{"formula": "elementary step AlH₂F* + * → AlHF* + H* on NiAl(100) with Al termination", "xc": "rev-vdW-DF2", "Al-H bond length in the transition state (breaking bond) [angstrom]": 3.10, "magnitude of the TS imaginary frequency with the slab atoms held fixed [cm-1]": 405, "net charge on the adsorbate at the saddle point (Bader partitioning) [e]": -1.39, "ZPE difference between transition state and initial state [eV]": -0.07}